Computed values

H-phase Ti2AlC (+2% axial strain in the [0001] direction) was studied in SevenNet-l3i5 (machine-learned potential), where its energy difference ΔE with respect to the unstrained lattice equals 3.766 meV/atom and its uniaxial stress (+ tensile, − compressive) equals 4.228 GPa.